Formula & Space group & Method & Cell parameter a [Å] & Lattice parameter c [Å] & ρ [g cm⁻³] & Average nearest-neighbor distance [Å] \\
\hline
Ni₂AsBr & P4̄m2 & DFT-PBEsol & 3.264 & 6.691 & 6.342 & 2.299 \\